Simulation summary

| Compound | System | Theory | Remark | Result |
|---|---|---|---|---|
| gas-phase dissociative electron attachment e⁻ + SiMe(NHMe) → Si(NHMe)⁻ + CH3 | - | PBE0-D3(BJ)//ωB97X-D3(BJ) | not checked against measurements; a ground state's spin is unsure | thermochemical threshold energy at 0 K 2.88 eV |
| gaseous FeI2(CO)3 | name: tricarbonyldiiodoiron | r2SCAN-D4//ωB97X-D3(BJ) | a ground state's spin is unsure | electronic energy of the singlet relative to the triplet -0.29 eV; electronic energy of the quintet relative to the triplet 0.75 eV |
| a-In-Ga-O (cation ratio In:Ga = 3:1) | O atom (bonded to 1 In and 2 Ga; 3.00 Å from the defect) at an O vacancy holding two H (charge 0; as two H on metals; the missing O was bonded to 1 In and 2 Ga; nearest metals Ga at 1.9 Å, Ga at 2.0 Å, In at 2.3 Å, In at 3.2 Å and Ga at 3.2 Å) | r²SCAN | such values missed their lab check; a learned potential made the glass | quadrupole coupling C_Q of ¹⁷O 4.41 MHz; field-gradient asymmetry η 0.85 |
| fluorine-passivated α-Al2O3(0001) with 15.3 fluorine atoms per nm² | reaction Al* + 3 F* + SiBr4(g) → Al vacancy + AlF2Br(g) + SiFBr3(g) at a top Al atom (originally bonded to 3 O and 3 F), cell area 1.37 nm² | HSE06-D3(BJ)//r2SCAN+rVV10 | r2SCAN+rVV10 missed its lab check on which materials etch | overall reaction energy per atom removed 4.34 eV |
| nitrogen vacancy in an O-rich TaN(001)/a-HfO2/TaN(001) stack (4.8 additional O per nm²) | at interface 1, in the electrode monolayer next to the oxide, with 1 Hf–defect and 5 Ta–defect bonds, 8.0×10¹³ cm⁻² | r²SCAN | one site in one model; includes a wider rearrangement of the stack; not checked against measurements | formation energy at the electrode's Fermi level (against N2 molecules) 2.40 eV |
| EtCOOH adsorbed on hydroxylated monoclinic HfO2(-111), with 2.3 terminal OH and 2.3 bridging OH per nm² | molecularly adsorbed at 0.76 per nm² | r2SCAN+rVV10 | not checked against measurements; at best metastable, as a reacted form is lower in r2SCAN+rVV10 | adsorption energy (negative if bound) -1.69 eV |
| α-cristobalite SiO2(101) with 4.9 single silanols per nm² | band of the bend of OH bonded to Hf and Si (mixed with the bend of OH bonded to Si; motion of the slab's own bonds; 2 modes per cell) at the reacting site after the step Hf-O-H* + SiH3(NiPr2) → Hf-O-SiH3* + HNiPr2 (earlier: HfCl4 binds at O-H and loses Cl as HCl, then H2O replaces the grafted group's Cl with OH, releasing HCl (three times)), 1.6 nm² cell | PBEsol | such values missed their lab check in r2SCAN+rVV10; the product may have lower forms | harmonic wavenumber (intensity-weighted mean) 984 cm-1 |
| amorphous organosilicate dielectric (SiCOH) with a CH2 bridge fraction of 0.25 (model composition Si32C16O48H32) | reaction Si-O + HF → Si-F + H-O of one molecule with one Si-O bond, reactant complex, for one Si–O bond (1.62 Å, Si–O–Si angle 127°) chosen for a low-lying TS, with 3 O and 1 C around the attacked Si and 2 Si around the leaving O | r2SCAN+rVV10 | the glass is a bond-switching model | Bader charge of the attacked Si 3.14 e; Bader charge of the leaving O -1.64 e; Bader charge of the molecule's F -0.79 e; Bader charge of the transferred H 0.75 e |